HISS gives a near-interface oxygen interstitial in SiO2/Si(001) model 2 (8.2 Å into the Si from interface 2, bonded to 2 Si at charge 0) (remark: one site in one model; shallow levels aren't counted) a charge state stable for all Fermi levels in the Si band gap of 0.00 e.

HSE06 predicts that a Si dangling bond (backed by three Si, a centre of the Pb family) with added SH near the interface of Si4O5N2 layer on Si(001) (0.9 Å into the Si from interface 1) (remark: one site in one model; shallow levels aren't counted; a lower structure may be missing) has a charge state stable for all Fermi levels in the Si band gap of 0.00 e.

TASK gives interstitial N near the interface of HfO2/SiO2 on Si(001) (model 2) (0.3 Å into the amorphous SiO2 from interface 3, the second interface of SiO2 with HfO2, bonded to 1 Hf + 1 O + 1 Si at charge 0, bonded to 1 O + 2 Si at charge -1) (remark: one site in one model; shallow levels aren't counted; its depth differs with its charge) a charge state stable for all Fermi levels in the Si band gap of -1 e.